Calculated properties

Mg3Rh3Bi (R-3m, rhombohedral) by DFT-r2SCAN => lattice constant a 8.909 Å, cell length c 5.407 Å